Al2 Cu1 Pt2 Ti1 [P2/m, #10], neutral Al vacancy (VAl) (next to 2 Al, 2 Cu, 4 Pt and 2 Ti), pure-element reservoirs, 36-atom supercell by SOGGA (remark: doubtful: it includes the strain energy of another functional's geometry) => E_f 2.42 eV
Au [R-3m, #166], neutral single vacancy (VAu), pure-element reservoirs, 27-atom supercell by SOGGA (remark: doubtful: it includes the strain energy of another functional's geometry) => E_f 0.93 eV; vs measured: Au (Fm-3m): vacancy formation energy = 0.94 eV (monovacancy formation enthalpy, quenching)
Al4 Au2 Si1 Y1 [P4/nmm, #129], neutral Au-on-Si antisite (AuSi), pure-element reservoirs, 32-atom supercell by DFT-r2SCAN => E_f -0.38 eV
Ca2 Ga1 Mg3 [R-3m, #166], neutral Ga-on-Mg antisite (GaMg), pure-element reservoirs, 24-atom supercell by TM (remark: doubtful: it includes the strain energy of another functional's geometry) => E_f -0.56 eV
Ir6 Sc1 Si4 [P-6m2, #187], neutral Ir vacancy (VIr) (11-fold site), pure-element reservoirs, 33-atom supercell by OFR2 (remark: doubtful: it includes the strain energy of another functional's geometry) => E_f 1.66 eV
ordered GeS0.125Se0.75Te0.125 [P1, #1], neutral Se vacancy (VSe) (site 2 of 6), pure-element reservoirs, 32-atom supercell by PET-OMat-S (machine-learned potential) => E_f 2.08 eV
C6 Nb2 Si3 W1 [P3m1, #156], neutral C vacancy (VC) (site 5 of 6), pure-element reservoirs, 48-atom supercell by DFT-PBEsol => E_f 0.71 eV
ordered MoS0.5SeTe0.5 [P3m1, #156], neutral Te vacancy (VTe), pure-element reservoirs, 24-atom supercell by DFT (LDA) (remark: doubtful: it includes the strain energy of another functional's geometry) => E_f 2.24 eV